| Formula | Method | Remark | Activation energy for migration of the Ti–vacancy pair on W sites [eV] |
|---|---|---|---|
| Ti diffusion in bulk bcc W | RPBE | the same calculation in r2SCAN missed its lab check | 1.75 |